Computed values

With PBEsol+D3(BJ), we obtain for the (100) surface of HgGeSe (Pmn21) (9.7 Å film) an electron affinity χ of 4.3 eV.

Calculations on the YHOS (010) surface (P2_1/m, no. 11) (slab thickness = 9.7 Å) with r2SCAN+D3(BJ)-ATM yield an electron affinity χ of 1.9 eV.

Calculations on the ordered AlAs0.6Sb0.4 (100) surface (Imm2, no. 44) (slab thickness = 8.3 Å) with DFT (PBEsol) yield an electron affinity χ of 4.3 eV.

Calculations on the CuInSTe (010) surface (Cc, no. 9) (slab thickness = 4.1 Å) with HSE03 yield an electron affinity χ of 3.5 eV.

Calculations on the copper germanium selenide (110) surface (Cmc2_1, no. 36) (slab thickness = 11.7 Å) with LDA+U yield an electron affinity χ of 4.7 eV.

Calculations on the rubidium ozonide (010) surface (P2_1/c, no. 14) (slab thickness = 11.3 Å) with r2SCAN meta-GGA yield an electron affinity χ of 4.0 eV.

Calculations on a 2D sheet of HfSSe (C2/c, no. 15) (thickness of 2 layers) with rev-vdW-DF2 yield an electron affinity χ of 5.3 eV.

With r2SCAN meta-GGA, we obtain for a 2D sheet of ordered InSiTe2.5S0.5 (remark: doubtful) an electron affinity χ of 4.5 eV.

With HSE06 hybrid DFT, we obtain for a 2D sheet of lead(II) iodide (P3m1, no. 156) (thickness of 2 layers) an electron affinity χ of 3.6 eV.

Calculations on Pb_Bi in a sheet of NiBi2F8 (1 of 6 replaced) with SCAN+rVV10 (remark: not the ground state) yield an electron affinity χ of 7.7 eV.

Calculations on the BaAlSnH (11-20) surface (P3m1, no. 156) (slab thickness = 9.1 Å) with DFT-LDA yield an electron affinity χ of 3.6 eV.

Calculations on a 2D sheet of chromium sulfide chloride (P3m1, no. 156) (thickness of 2 layers) with r2SCAN+rVV10 (remark: doubtful) yield an electron affinity χ of 5.6 eV.